crystal  system  functional  remark  result
monolayer SnS2 on a polar monolayer of CuBiP2S6  √3×√3 on 1×1 cells, rotated by 30°, the polar layer strained to fit, the polar layer's dipole away from SnS2, which lies on its side without the Cu  optB86b-vdW  not checked against measurements  valence band maximum of SnS₂ relative to that of the polar layer -0.465 eV; E_VBM(SnS₂) − E_vac(below the polar layer) -6.540 eV; ΔE_C (SnS₂ − polar layer) -0.969 eV; E_CBM(SnS₂) − E_vac(below the polar layer) -5.001 eV
ML GaSe atop polar ML CuBiP₂Se₆  √3×√3-on-1×1 heterostructure, rotation angle θ = 30°, misfit strain in the polar layer, which is polarized away from the GaSe on its Cu-free side  rev-vdW-DF2  not checked against measurements  valence band maximum of GaSe relative to that of the polar layer 0.142 eV; E_VBM(GaSe) − E_vac(below the polar layer) -5.525 eV; ΔE_C (GaSe − polar layer) 0.720 eV; E_CBM(GaSe) − E_vac(below the polar layer) -3.718 eV
ML ZrS₂ atop polar ML CuGaP₂Se₆  √3×√3-on-1×1 heterostructure, rotation angle θ = 30°, misfit strain in the polar layer, which is polarized toward the ZrS₂ on its Cu-containing side  rev-vdW-DF2 with spin-orbit coupling  not checked against measurements  valence band maximum of ZrS₂ relative to that of the polar layer -0.891 eV; E_VBM(ZrS₂) − E_vac(below the polar layer) -6.678 eV; ΔE_C (ZrS₂ − polar layer) -0.640 eV; E_CBM(ZrS₂) − E_vac(below the polar layer) -5.596 eV
ML HfS₂ atop polar ML CuGaP₂Se₆  √3×√3-on-1×1 heterostructure, rotation angle θ = 30°, misfit strain in the polar layer, which is polarized away from the HfS₂ on its Cu-free side  optB86b-vdW  not checked against measurements; rough, as the gap is nearly or fully closed; the polarity is only the starting one, as the polar layer doesn't keep both  valence band maximum of HfS₂ relative to that of the polar layer -1.107 eV; E_VBM(HfS₂) − E_vac(below the polar layer) -6.252 eV; ΔE_C (HfS₂ − polar layer) -0.519 eV; E_CBM(HfS₂) − E_vac(below the polar layer) -5.080 eV